{"compound": "Ga5Al3Sb4As4", "space_group": "Amm2", "system": "+1.5% uniaxial strain parallel to [100]", "method": "PET-OMat-S (machine-learned potential)", "energy relative to the unstrained cell [meV/atom]": 1.626, "uniaxial stress, positive in tension [GPa]": 1.260}
{"compound": "CoAlSi (cobalt aluminum silicide)", "space_group": "P21/m", "method": "DFT (LDA)", "density of states within about 0.2 eV of the Fermi level [states/eV per atom]": 0.473, "shear modulus (Hill average) [GPa]": 88.16, "Young's modulus (Hill average) [GPa]": 223.2, "Poisson's ratio (Hill average)": 0.266, "longitudinal speed of sound in a polycrystal [km/s]": 7.542, "transverse speed of sound in a polycrystal [km/s]": 4.259}